Simulation summary

r2SCAN predicts that Ti5ZnIn2 [I4/mmm] has an absolute value of eQV_zz/h at the indium nucleus of 232 MHz and a max. NQR freq. (In) of 38.6 MHz.
r2SCAN predicts that FeCo2 [P4/mmm] has an imaginary part of the interband dielectric function at 0.5 eV of 30, an imaginary part of the interband dielectric function at 0.75 eV of 23, an imaginary part of the interband dielectric function at 1 eV of 19, an imaginary part of the interband dielectric function at 1.25 eV of 11, an imaginary part of the interband dielectric function at 1.5 eV of 12 and an imaginary part of the interband dielectric function at 2 eV of 15.
r2SCAN predicts that Ba2YNbO6 [Pn-3] has an electron effective mass m* of 0.79 m₀.
r2SCAN+rVV10 predicts that CsCe2US8 [P-1] has an E above hull of 121 meV per atom, an E_coh of 4.96 eV/atom, a ρ of 4.41 g/cm³ and a ΔEf with SOC of -1.634 eV/atom.